crystal, case, functional, result
transition state of the gas-phase protolysis Hf(N(CH3)2)4 + CH3CH(CH3)OH → Hf(CH3CH(CH3)O)(N(CH3)2)3 + HN(CH3)2, reaction path with 2S+1 = 1, ωB97X-D3(BJ), length of the developing hydrogen–nitrogen bond 1.50 Å; Mayer bond order of the incipient H···N bond 0.24
the transition state of the gas-phase addition MoO2(acac)2 + NH3 → Mo(NH2O)(acac)2(OH), triplet path; acac: acetylacetonate, ωB97X-D3(BJ), interatomic distance R(H-N) of the cleaving bond 1.04 Å; bond order (Mayer) of the H–N bond undergoing cleavage 0.90; length of the developing hydrogen–oxygen bond 1.71 Å; Mayer bond order of the incipient H···O bond 0.12; length of the developing nitrogen–oxygen bond 1.67 Å; Mayer bond order of the incipient N···O bond 0.62
the transition state of the gas-phase silylation Ta((CH3)3CN)(N(CH3)2)3 + SiHCl3 → Ta((CH3)3CN)(N(CH3)2)2(SiCl3) + HN(CH3)2, "singlet path, step 1 of 2", ωB97X-D3(BJ), hydrogen–nitrogen distance for the bond that the reaction forms 1.34 Å; MBO(H–N) for the bond formed during the reaction 0.27
reactant complex of the gas-phase protolysis Ru(Me-amd)2(CO)2 + HN(CH3)2 → Ru(N(CH3)2)(Me-amd)(CO)2 + HMe-amd, "singlet; HMe-amd: N,N'-dimethylacetamidine, Me-amd: N,N'-dimethylacetamidinate", ωB97X-D3(BJ), hydrogen–nitrogen distance for the bond that the reaction forms 1.76 Å; MBO(H–N) for the bond formed during the reaction 0.13
the reactant complex of the gas-phase addition RuOF4 + N2H4 → Ru(NH2NH)(OH)F4, singlet, ωB97X-D3(BJ), H–N distance (bond broken in the reaction) 1.02 Å; H-N MBO (bond broken on reaction) 0.94; ruthenium–nitrogen distance for the bond that the reaction forms 2.12 Å; MBO(Ru–N) for the bond formed during the reaction 0.69; hydrogen–oxygen distance for the bond that the reaction forms 2.46 Å; MBO(H–O) for the bond formed during the reaction 0.00